Simulation summary

1. monoclinic In2ZnSiO4 (C2/m), +1.5% biaxial strain parallel to (001): WC D(E) averaged from about 0.2 eV below to about 0.2 eV above EF 0.037 states/eV per atom
2. tetragonal La2PdPtGe2N2 (P-4m2), uniaxial ε_[110] = +1.6%, ε⊥ = 0: r2SCAN D(E) averaged from about 0.2 eV below to about 0.2 eV above EF 0.400 states/eV per atom, total energy per atom referenced to zero strain 2.021 meV/atom, uniaxial stress (tension positive) 2.365 GPa
3. CsNa2P (Fm-3m): GW (G0W0@PBE) calculated minimum vertical band gap 1.782 eV
4. monoclinic Mg2CdZnO4 (Pm), +0.8% [100] uniaxial strain: PBEsol+D3 calculated minimum vertical band gap 1.400 eV